crystal & case & method & remark & result \\
\hline
F-terminated amorphous Al$_2$O$_3$ (7.2 F nm⁻²) & S atom (bonded to H and C, and to Al of the surface) of intact adsorbed EtSH, coverage 0.90 × 10¹⁴ cm⁻² & HSE06 ΔSCF on r²SCAN+rVV10 geometries & its lab check passed, but had no case like this; one small patch, and a learned potential made the glass; the surface is metastable, as it has a lower form; a bond of the surface opens & core-level S 2p3/2 binding energy (from the vacuum level of the adsorbate-free surface, calibrated to one measured line) 170.59 eV \\
elementary step SiCl$_2$I* + * → SiClI* + Cl* on TaSi$_2$(10$\bar{1}$2) with Si termination & - & harmonic transition-state theory on RPBE//rev-vdW-DF2 & - & log10 of the forward rate constant in s⁻¹ (200 °C) 10.8; log10 of the forward rate constant in s⁻¹ (300 °C) 11.1; log10 of the forward rate constant in s⁻¹ (400 °C) 11.3; log10 of the backward rate constant in s⁻¹ (300 °C, per site at unit coverages) 10.8 \\
reaction Rh(acac)(cod)* → Rh(CH3C(O)CHC(CH2)O)(cod)* + H* on Rh(111) precovered with 2.5 CH3 per nm² & 1.57 nm² cell, acac: acetylacetonate, cod: 1,5-cyclooctadiene & r²SCAN+rVV10//rev-vdW-DF2 & the same calculation in rev-vdW-DF2 missed its lab check on clean surfaces' barriers; the search may have missed a lower arrangement of the layer; any barrier to entering the layer is left out; the slab's lower magnetic state isn't used & energy of the transition state relative to the gas-phase reactant -2.52 eV \\
α-cristobalite SiO$_2$(101) with 4.9 Q³ silanols/nm² & O atom (in ClH3MoO3; bonded to H and Mo; donating an H bond to O) of the adsorbed product of the step O-MoCl2(OH)2* + H2O → O-MoCl(OH)3* + HCl (earlier: MoCl5 binds at O-H and loses Cl as HCl, then H2O replaces the grafted group's Cl with OH, releasing HCl (twice)), coverage 0.61 × 10¹⁴ cm⁻² & r²SCAN ΔSCF on r²SCAN+rVV10 geometries & not checked against measurements; the product may have lower forms & core-level O 1s binding-energy shift (relative to O bonded to 2 H in gaseous H2O) -2.55 eV; initial-state part of the O 1s shift (relative to O bonded to 2 H in gaseous H2O) 1.04 eV; final-state (screening) part of the O 1s shift (relative to O bonded to 2 H in gaseous H2O) -3.59 eV \\
an isolated pair of neutral F and Sr atoms & lowest electronic state found & scalar-relativistic r²SCAN & - & highest occupied orbital energy (0.45 Å apart) -4.55 eV; highest occupied orbital energy (0.5 Å apart) -4.29 eV; highest occupied orbital energy (0.6 Å apart) -3.29 eV; highest occupied orbital energy (0.7 Å apart) -1.86 eV; highest occupied orbital energy (0.8 Å apart) -2.42 eV; highest occupied orbital energy (0.9 Å apart) -2.42 eV \\
perovskite-type LaAlO$_3$ & (110)-oriented film under -2% biaxial strain, space group Imma & DFT-LDA & not checked against measurements & strain energy relative to the stress-free cell 54.6 meV per formula unit; mean in-plane stress (positive if tensile) -9.2 GPa \\
amorphous In-Ga-Zn-O (In:Ga:Zn = 1:3:2) & O atom (bonded to 1 In, 1 Ga and 1 Zn at 1.80 to 2.19 Å), undefected host, quenched structure no. 2 & HSE06 on r²SCAN geometries & such values missed their lab check; a learned potential made the glass & quadrupole coupling C_Q of ¹⁷O 5.44 MHz \\
an N dangling bond (backed by two Ga and one Al) near the interface of Si3N4 on the polar faces of Al0.25Ga0.75N & 0.9 Å into the Al0.25Ga0.75N from interface 2, the N face, (000-1), of Al0.25Ga0.75N against Si3N4, total charge 0, reaction: N• + H2 → N-H + H & hybrid DFT (HSE06) & one path at one site in one model; the released atom ends up bonded, not free; an end point may not be fully relaxed; more than one step, with one saddle converged; the path dips below its end; not checked against measurements & reverse barrier 0.92 eV \\
ligand-exchange pathway from WCl$_6$ + AlH(CH$_3$)$_2$ to WHCl$_5$ + Al(CH$_3$)$_2$Cl in the gas phase & - & transition-state theory with Eckart tunneling on PW6B95-D3(BJ)//ωB97X-D3(BJ) & not checked against measurements & log10 of the rate constant in cm³ molecule⁻¹ s⁻¹ (100 °C, high-pressure limit) -15.7; log10 of the rate constant in cm³ molecule⁻¹ s⁻¹ (200 °C, high-pressure limit) -15.3; log10 of the rate constant in cm³ molecule⁻¹ s⁻¹ (300 °C, high-pressure limit) -15.0; log10 of the rate constant in cm³ molecule⁻¹ s⁻¹ (400 °C, high-pressure limit) -14.7 \\
removal of one chlorine atom from an isolated MnOCl$_2$ molecule to leave MnOCl & - & B2GP-PLYP-D3(BJ)//ωB97X-D3(BJ) & not checked against measurements; spin-contaminated & bond dissociation energy at 0 K 2.29 eV \\
polar orthorhombic (Pca21) HfO2 with Al on 12.5% of the cation sites and compensating vacancies on 3.12% of the O sites & (111) film at 0% biaxial strain, one quasi-random Hf28Al4O62 cell, single domain, axis 1 the long one and 3 along the polarization as counted from fluorite & DFT (PBEsol) & not checked against measurements; a more distorted form of the stress-free polar phase is lower & elastic constant C11 258 GPa; elastic constant C22 349 GPa; elastic constant C33 336 GPa; elastic constant C23 112 GPa; elastic constant C13 65 GPa; elastic constant C12 103 GPa \\
gaseous Ni(CO)2(NMe3)⁺ & doublet, cation of: dicarbonyl(trimethylamine)nickel & ωB97X-D3(BJ) & - & zero-point energy 3.788 eV \\
HCOOH adsorbed on bare TiSi$_2$(001), Strukturbericht type C54 & associative (non-dissociative) adsorption at 0.64 nm⁻² & optB88-vdW & not checked against measurements; the thin slab distorts; the surface is metastable, as it has a lower form & adsorption energy (negative if bound) -2.08 eV \\
the reaction MoO2(NH)Br2* → MoO2(HBr)NBr* on Mo/N-terminated β-Mo2N(001) & - & optB88-vdW//rev-vdW-DF2 & this method puts whole depositions too far uphill & reaction energy (each species adsorbed separately) 1.40 eV \\
gaseous AlHF2 & 10 Pa mixed with 100 Pa of N$_2$ & unimolecular rate theory on r²SCAN-D4//PBE0-D3(BJ) & the same calculation in ωB97M-V missed its lab check on main-group rates & log10 of the total one-step unimolecular decomposition rate in s⁻¹ (100 °C) -29.5; log10 of the total one-step unimolecular decomposition rate in s⁻¹ (200 °C) -20.8; log10 of the total one-step unimolecular decomposition rate in s⁻¹ (300 °C) -15.2; log10 of the total one-step unimolecular decomposition rate in s⁻¹ (400 °C) -11.3 \\
NH$_2$- and NH-covered beta-phase Si$_3$N$_4$(0001) (6.0 and 6.0 per nm², respectively) & Ta atom (in Cl3H2NTa; bonded to N and 3 Cl, and to N of the surface) of the adsorbed product of the step N-TaCl4* + NH3 → N-TaCl3(NH2)* + HCl (earlier: TaCl5 binds at N-H and loses Cl as HCl), coverage 0.67 × 10¹⁴ cm⁻² & r²SCAN on r²SCAN+rVV10 geometries & the product may have lower forms & Bader charge of Ta (ground state) 2.51 e; Bader charge of Ta (with the core hole, counting its charge) 2.27 e; adsorbate's gain of Bader electrons with the core hole (which overstates the charge transfer) 0.50 \\